Substitutional Ta on the Hf site complexed with substitutional Sn on the Hf site in monoclinic HfO2 in #14 (net spin 0 μB at charge +1 and 1 μB at charge 0, in a metastable form at charge 0) was studied in DFT-r2SCAN (remark: one charge is never the lowest (negative U)), where its configuration coordinate displacement ΔQ for the +1/0 transition equals 1.83 amu^½ Å and its largest atomic displacement between the +1 and 0 charge states equals 0.20 Å.
The band of the torsion of OH bonded to B (mixed with the torsion of OH bonded to Si; the higher in wavenumber of 2 such; one mode per cell) at the reacting site before the step B-O-H* + Hf(NMe2)4 → B-O-Hf(NMe2)3* + HNMe2 (earlier: BCl3 binds at O-H and loses Cl as HCl, then H2O replaces the grafted group's Cl with OH, releasing HCl (twice)) on (101) surface of α-cristobalite SiO2 with 4.9 Q³ silanols/nm² (1.6 nm² cell) was studied in DFT-PBEsol (remark: such values missed their lab check in r2SCAN+rVV10), where its harmonic vibrational wavenumber ν̃ equals 573 cm-1.